Simulation summary

At the transition-state theory on r2SCAN+rVV10 level, the reaction Hf(NO3)4 → HfN4O12* (with its ring open) at a full inhibitor layer of acetic acid (bound by AcOH → C2H3O2* + ½ H2; 7.6 per nm²), less one molecule per cell, on bare Ru(0001) (1.57 nm² cell, gas at 10 Pa) (remark: not checked against measurements; from a constrained structure, not a true saddle; the adsorbed precursor is ionized, so this holds only at about one per cell; the top may be a constrained point on the way into the layer; with estimated vibrations) shows a log10 of the net rate per site in s⁻¹, ignoring competing reactions (150 °C) of 3.2, a log10 of the net rate per site in s⁻¹, ignoring competing reactions (250 °C) of 2.3 and a log10 of the net rate per site in s⁻¹, ignoring competing reactions (350 °C) of 1.7.
At the transition-state theory on ωB97M-V//r2SCAN+rVV10 level, the reaction O-H* + HfCp(NMe2)3 → O-Hf(C5H5)(NMe2)2* + HNMe2 (HfCp(NMe2)3 = (cyclopentadienyl)tris(dimethylamido)hafnium) at a full inhibitor layer of 2,2,6,6-tetramethyl-3,5-heptanedione (enol) (bound by Hthd + OH* → C11H19O2* + H2O; 1.4 per nm²), less one molecule per cell, on a-SiO2 slab with 4.1 surface OH per nm² (1.45 nm² periodic slab, gas held at 10 Pa) (remark: not checked against measurements; from a constrained structure, not a true saddle; one patch of a glass that a learned potential made; the slab has a lower form; with estimated vibrations) shows a log10 of the net rate per site in s⁻¹, ignoring competing reactions (150 °C) of 4.1, a log10 of the net rate per site in s⁻¹, ignoring competing reactions (250 °C) of 3.8 and a log10 of the net rate per site in s⁻¹, ignoring competing reactions (350 °C) of 2.7.
At the transition-state theory on rev-vdW-DF2//r2SCAN+rVV10 level, the reaction [C11H19O2]* + Ru(EtCp)2 → EtCp* + [C11H19O2]Ru(EtCp) (Ru(EtCp)2 = bis(ethylcyclopentadienyl)ruthenium) at a full inhibitor layer of 2,2,6,6-tetramethyl-3,5-heptanedione (enol) (bound by Hthd + NH2* → C11H19O2* + NH3; 1.7 per nm²) on NH2/NH-terminated amorphous Si3N4 (4.3 NH2/nm², 4.3 NH/nm²) (1.16 nm² periodic slab, gas held at 10 Pa) (remark: not checked against measurements; from a constrained structure, not a true saddle; its edge-sharing tetrahedra may be unusually reactive; one patch of a glass that a learned potential made; the final products' energy is unknown; the slab has a lower form; with estimated vibrations) shows a log10 of the net rate per site in s⁻¹, ignoring competing reactions (150 °C) of -118.3, a log10 of the net rate per site in s⁻¹, ignoring competing reactions (250 °C) of -96.0 and a log10 of the net rate per site in s⁻¹, ignoring competing reactions (350 °C) of -80.8.
According to transition-state theory on optB88-vdW//r2SCAN+rVV10, the reaction [C5H7O2]* + Mo(MeCp)(CO)2(NO) → [C5H7O2]Mo(MeCp)(CO)(NO)* + CO (Mo(MeCp)(CO)2(NO) = dicarbonyl(methylcyclopentadienyl)(nitrosyl)molybdenum) at a full inhibitor layer of acetylacetone (enol) (bound by Hacac + OH* → C5H7O2* + H2O; 3.6 per nm²) on a-Al2O3 slab with 7.2 surface OH per nm² (1.11 nm² periodic slab, gas held at 10 Pa) (remark: not checked against measurements; an unconfirmed saddle; one patch of a glass that a learned potential made; the slab has a lower form; with estimated vibrations) has a log10 of the net rate per site in s⁻¹, ignoring competing reactions (150 °C) of -12.4, a log10 of the net rate per site in s⁻¹, ignoring competing reactions (250 °C) of -10.6 and a log10 of the net rate per site in s⁻¹, ignoring competing reactions (350 °C) of -9.3.